Computed values

rVV10 run on Ba2TlVO6 [I4/m] finished: volume = 15 Å³ per atom
DFT-PBEsol run on cubic Nb₄Rh₄Sn₃Sb [P4̄3m], (111) in-plane biaxial strain of +0.5% finished: density of states within about 0.4 eV of the Fermi level = 0.862 states/eV per atom, energy relative to the unstrained cell = 0.786 meV/atom, mean in-plane stress, positive in tension = 1.291 GPa
DFT-PBEsol run on Ba4Ag3AuAs2P2 [Imm2] (remark: doubtful: it relaxed to a cell whose proportions differ from the given one's by over 8%) finished: formation energy = -0.8 eV per atom
PET-OMAD-S (machine-learned potential) run on orthorhombic GaAlAsSb [Pmm2] finished: mean lattice thermal conductivity at 300 K = 29.31 W/(m K), mean lattice thermal conductivity at 300 K with a single isotope of each element = 29.73 W/(m K)
DFT-PBEsol run on trigonal RuCuAl₄ [P3m1] finished: lowest optical phonon at the zone centre (negative if imaginary) = 72.30 cm⁻¹
PET-OMAD-S+D3(BJ) (machine-learned potential) run on rhombohedral BiInSe₃ [R3m] finished: volume = 25 Å³ per atom
DD-RSH-CAM run on orthorhombic silver fluoborate [Cmcm] finished: calculated band gap = 9.8 eV
evGW0@r2SCAN run on BSe [R-3m], -0.8% biaxial strain in the (0001) plane (remark: doubtful: the cell may not be fully relaxed) finished: calculated band gap = 3.0 eV
rMS-RPBEl run on rhombohedral Zr₅Si [R32] finished: volume = 21 Å³ per atom
PET-OMat-S (machine-learned potential) run on monoclinic ZnN₆ [C2] finished: shear modulus (Hill average) = 5.75 GPa, Young's modulus (Hill average) = 15.05 GPa, Poisson's ratio (Hill average) = 0.308, longitudinal speed of sound in a polycrystal = 3.006 km/s, transverse speed of sound in a polycrystal = 1.583 km/s, elastic Debye temperature = 211.6 K
LC-ωPBE+SOC run on hexagonal diindium trioxide [P6₃/mmc], at 6 GPa finished: lowest optical phonon at the zone centre (negative if imaginary) = 71.69 cm⁻¹
DFT-PBEsol run on B2 RhAl [Pm-3m], -3% biaxial strain in the (110) plane, other dimensions held (remark: without LO-TO splitting) finished: highest zone-center phonon frequency = 352 cm⁻¹
DFT-r2SCAN run on tetragonal Sr₄SnS₅ [I4/mmm] finished: lowest optical phonon at the zone centre (negative if imaginary) = -126.9 cm⁻¹
DFT-r2SCAN run on CaMgGa2Al [I-4m2] finished: lattice constant a = 4.277 Å, lattice constant c = 11.40 Å, density = 3.677 g/cm³, mean distance to the nearest neighbour = 2.712 Å
DFT-HSE06 run on rhombohedral CsRb₂BiF₆ [R3], ε_biax = +1% in the (0001) plane, all other strains zero finished: calculated band gap = 6.2 eV
DFT-HSE06 run on monoclinic LuNbS₄ [C2/c] finished: calculated band gap = 0.9 eV
DFT-PBEsol run on orthorhombic C₂Si₃ [Imm2] finished: density of states within about 0.2 eV of the Fermi level = 0.319 states/eV per atom
DFT-r2SCAN run on cubic Fe₃PdO [Pm3̄m], with the lattice vectors of Fe₃PdN finished: mean distance to the nearest neighbour = 2.084 Å, mean distance from the O site to its 6 nearest neighbours = 1.924 Å
PET-OMat-S (machine-learned potential) run on hexagonal La₂PtCuGe₂ [P6̄m2] finished: bulk modulus = 79 GPa
PET-OMat-S (machine-learned potential) run on W6Ge2P [P-62m] finished: lowest optical phonon at the zone centre (negative if imaginary) = 40.57 cm⁻¹
DFT-PBEsol run on Ta₂AlC MAX phase, (112̄0) in-plane biaxial strain of -2% finished: density of states within about 0.2 eV of the Fermi level = 0.321 states/eV per atom, energy relative to the unstrained cell = 14.15 meV/atom, mean in-plane stress, positive in tension = -7.921 GPa
DFT-r2SCAN run on Cs2GeF2Cl4 [I4/mmm], +1% biaxial strain in the (001) plane finished: mean electronic relative permittivity = 2.424, long-wavelength refractive index (mean over directions) = 1.557, birefringence (extraordinary less ordinary index) = -0.058
DFT (LDA) run on tetragonal Ga₂At₃ [I4₁/amd], (110) in-plane biaxial strain of -0.75% (remark: without LO-TO splitting) finished: highest zone-center phonon frequency = 129 cm⁻¹
MACE-MPA-0 (machine-learned potential) run on trigonal Co₂Zn₂Ge [P3̄m1], -2.4% [112̄0] uniaxial strain finished: volume = 14 Å³ per atom
r2SCAN+D3(BJ) run on monoclinic Cd₂Zn₂SeS₃ [C2] finished: hole mass (harmonic mean over directions) = 0.346 m_e
PBEsol+DMFT run on tetragonal Nb₄Ni₄SiGe₃ [I4mm] finished: largest lasting moment of a d shell in the paramagnet = 0.115 μB, largest instantaneous moment of a d shell = 1.731 μB, mass enhancement of the quasiparticles = 1.263
DFT-r2SCAN run on rock-salt stannous selenide [Fm3̄m], -4.5% [111] uniaxial strain finished: lowest optical phonon at the zone centre (negative if imaginary) = -56.69 cm⁻¹
DFT-HSE06 run on rhombohedral PdNiF₆ [R3̄], +1.5% [0001]/[112̄0] shear strain finished: largest spin moment on one atom = 1.793 μB, energy relative to the unstrained cell = 0.440 meV/atom, shear stress = 0.772 GPa
optB86b-vdW run on orthorhombic SrPbAs [Cmcm] finished: density of states within about 0.2 eV of the Fermi level = 0.379 states/eV per atom
DFT-HSE06 run on trigonal PdNiAgIn₂ [P3m1] finished: calculated band gap = 0.0 eV
HSEsol run on Be2CdZn2Te5 [I-4m2] finished: mean electron effective mass = 0.26 electron masses
rigid-ion Morse (force field) run on orthorhombic Al₄GeSnO₁₀ [Amm2] finished: lowest optical phonon at the zone centre (negative if imaginary) = 102.8 cm⁻¹